{"compound": "β-Si₃N₄", "system": "As substitutional on Si (As_Si), net charge -1, off-centre As in the optimised geometry, akin to an interstitial with an adjacent vacancy", "method": "PBEsol (partly with r²SCAN force constants) + T-matrix", "remark": "not checked against measurements; the defect's scattering is probably a little low; a charged defect's resonance can depend on the cell's size; this method makes the pure crystal's conductivity far too high", "lowest resonance frequency in phonon scattering from the phase shifts, including broad resonances [THz]": 4.0}
{"compound": "zincblende GeSi", "space_group": "F-43m, #216", "system": "W substitutional on Si (W_Si), chemically ordered model, uncharged defect, 2 unpaired e⁻", "method": "r²SCAN + T-matrix", "remark": "not checked against measurements; leaves out scattering by the defect's spin or reorientation; the real, disordered material conducts heat much less well", "lowest resonance frequency in phonon scattering from the phase shifts, including broad resonances [THz]": 2.0}